First-principles data

At the HSE06 level, YCuSTe [P21/c] (+2.25% shear strain between [010] and [100]) shows a CBM effective mass of 0.50 m_e.

At the r²SCAN level, CO2 [Pnma] (at 2 GPa) shows a CBM effective mass of 0.79 m_e.

At the TASK level, GaAl4AsSb4 [Imm2] (at 4 GPa) shows a CBM effective mass of 0.23 m_e.

According to GFN1-xTB (tight binding), W4S3Se5 [Pm] (-0.8% biaxial strain in the (001) plane) (remark: doubtful: it relaxed to a cell whose proportions differ from the given one's by over 8%) has a CBM effective mass of 0.60 m_e.

At the r²SCAN level, LiZnBN2 [I-4m2] shows a CBM effective mass of 0.43 m_e.

According to r²SCAN, KTlO [C2/m] (-0.8% uniaxial strain along [100]) has a CBM effective mass of 0.41 m_e.

At the SCAN level, TlScF6 [R-3] shows a CBM effective mass of 0.87 m_e.

At the MS2 level, YTiNO2 [I212121] shows a CBM effective mass of 0.79 m_e.

According to r²SCAN, stolzite (PbWO4) has a CBM effective mass of 1.02 m_e.

According to PBEsol+D3, C7H5Br2NO2 [P-1] (at 2 GPa) (remark: doubtful) has a CBM effective mass of 5.49 m_e.

At the LAK level, Ba4SiGe3N8 [P-4] shows a CBM effective mass of 1.06 m_e.

According to HSE06, CaMgTi4O10 [Amm2] (+0.5% uniaxial strain along [001]) (remark: doubtful) has a CBM effective mass of 1.27 m_e.

At the r²SCAN level, B2CSe [I-42d] (on the lattice of B2CS) shows a CBM effective mass of 0.31 m_e.

Measurements on SiC (R3m) find an electron mass of 1 m_e (15R). According to AK13, 15R-SiC [R3m] has a CBM effective mass of 0.39 m_e.

According to PBEsol+D3, C2H7N3S2 [P-1] (at 1 GPa) has a CBM effective mass of 1.52 m_e.

According to r²SCAN, C7H6N2 [P21] (at 0.5 GPa) (remark: doubtful) has a CBM effective mass of 2.94 m_e.

According to rVV10, C8H12O4 [P-1] (at 6 GPa) (remark: doubtful) has a CBM effective mass of 3.02 m_e.

According to r²SCAN, FrKGaAgCl6 [F-43m] has a CBM effective mass of 0.29 m_e.

According to r²SCAN, Cd6S2Se3Te [Pm] (+1.6% uniaxial strain along [001], other dimensions held) has a CBM effective mass of 0.10 m_e.

At the r²SCAN level, AgH2OCl [Pmma] (+1% biaxial strain in the (001) plane) shows a CBM effective mass of 0.38 m_e.

According to LDA, Sn3GeO8 [Pmmm] (+1% biaxial strain in the (010) plane, other dimensions held) has a CBM effective mass of 0.14 m_e.

At the WC level, tetragonal KNbO3 (+3.6% shear strain between [110] and [001]) (remark: doubtful: the cells may differ in a second way, such as a distortion that only some of them made, so their differences needn't come from the stated change) shows a CBM effective mass of 0.53 m_e.

At the r2SCAN+rVV10 level, SiN2 [Pa-3] (+1.2% uniaxial strain along [001]) shows a CBM effective mass of 0.63 m_e.

According to PBEsol, RbRhS2 [R-3m] has a CBM effective mass of 0.35 m_e.